formula, case, method, remark, result
interstitial N at the Al3Sc(111)/Ru(0001) coincidence interface, "one solute atom per 0.87 nm², matched at 3:13 surface cells, rotated by 16.1°, Ru strained by 2.7% and 2.7%", r2SCAN, "not checked against measurements; an idealized interface, with no sites tried inside the Ru; the conductor would break within itself first", free-surface segregation energy from an interstitial site in bulk Al3Sc (negative if bound) (solute on the Al3Sc fracture surface) -0.67 eV
interstitial B at the coincidence interface of Al3Sc(111) with Ti-terminated TiN(111), "one solute atom per 0.87 nm², matched at 1:4 surface cells, rotated by 0°, TiN strained by -3.4% and -3.4%", r2SCAN, "not checked against measurements; an idealized interface, with no sites tried inside the TiN; the conductor would break within itself first", free-surface segregation energy from an interstitial site in bulk Al3Sc (negative if bound) (solute on the TiN fracture surface) -0.88 eV
interstitial B at the Al3Sc(111)/Ti(0001) coincidence interface, "one solute atom per 0.87 nm², matched at 1:4 surface cells, rotated by 0°, Ti strained by -1.6% and -1.6%", r2SCAN, "not checked against measurements; an idealized interface, with no sites tried inside the Ti; a lower, rearranged form isn't counted; the conductor would break within itself first", free-surface segregation energy from an interstitial site in bulk Al3Sc (negative if bound) (solute on the Al3Sc fracture surface) -1.01 eV
interstitial N at the coincidence interface of Al3Sc(111) with Si-terminated 3C-SiC(111), "one solute atom per 1.16 nm², matched at 4:13 surface cells, rotated by 13.9°, SiC strained by 4.1% and 4.1%", r2SCAN, "not checked against measurements; an idealized interface, with no sites tried inside the SiC; the conductor would break within itself first", free-surface segregation energy from an interstitial site in bulk Al3Sc (negative if bound) (solute on the Al3Sc fracture surface) -0.64 eV
interstitial O at the coincidence interface of Al3Sc(111) with N-terminated WC-type TaN(0001), "one solute atom per 0.87 nm², matched at 1:4 surface cells, rotated by 0°, TaN strained by -1.6% and -1.6%", r2SCAN, "not checked against measurements; an idealized interface, with no sites tried inside the TaN; the fracture surfaces are metastable; the conductor would break within itself first", free-surface segregation energy from an interstitial site in bulk Al3Sc (negative if bound) (solute on the Al3Sc fracture surface) -1.68 eV
interstitial N at the metastable form of the coincidence interface of Al3Sc(111) with N-terminated wurtzite AlN(000-1), "one solute atom per 1.16 nm², matched at 4:13 surface cells, rotated by 13.9°, AlN strained by 3.2% and 3.2%", r2SCAN, "not checked against measurements; an idealized interface, with no sites tried inside the AlN; the clean interface may be only metastable; the fracture surfaces are metastable; the conductor would break within itself first", free-surface segregation energy from an interstitial site in bulk Al3Sc (negative if bound) (solute on the Al3Sc fracture surface) -1.73 eV